Computed values

Rh2Ir [P-3m1] by DFT-r2SCAN → interband ε2 (3 eV) 16, interband ε2 (5 eV) 4.0